Calculated properties

Compound	System	Theory	Remark	Quadrupole coupling C_Q of ¹¹⁵In [MHz]
amorphous InGaZnO4 of low density (4.75 g/cm³)	In atom (bonded to 5 O; to 6 O without the defect; 2.43 Å from the defect) at an O vacancy (charge +2; the missing O was bonded to 3 In and 1 Ga; nearest metals In at 2.0 Å, Ga at 2.2 Å, In at 2.4 Å, In at 2.8 Å and Zn at 3.5 Å)	LAK on r2SCAN geometries	such values missed their lab check, which had only other elements; a learned potential made the glass; the sign means little, as η is near 1	105